Simulation summary

Formula & Space group & Method & Calculated largest gap near E$_{F}$ [eV] & Calculated energy of the lowest unoccupied state relative to the highest occupied state [eV] \\
\hline
F1 H5 Rb2 Si1 & I4mm, No. 107 & DD-PBE0 & 5.470 & 5.470 \\